Computed values

TM predicts that Cu$_4$Zn$_2$SiGeSe$_5$S$_3$ in P1 has a hole mass (harmonic mean over directions) of 0.404 m_e. r2SCAN+rVV10 gives D022-Mn$_3$Ga in I4/mmm ([001] axis strained uniaxially by -1%) a net moment of 0.49 μB/atom. When unstrained Mn3Ga (D0_22, I4/mmm) is measured, the saturation moment per atom is 0.1 μB. DFT (PBEsol) gives TlAlPAs in Cc a transverse speed of sound in a polycrystal of 2.393 km/s and an elastic Debye temperature of 272.7 K. r2SCAN meta-GGA gives MgAu$_3$ in I4/mmm a resistivity from phonons at 300 K (in the basal plane) of 6.263 μΩ cm, a resistivity from phonons at 300 K (along c) of 5.179 μΩ cm, an electron-phonon coupling constant λ of 0.325 and an electrons' mean free path at 300 K of 16.73 nm.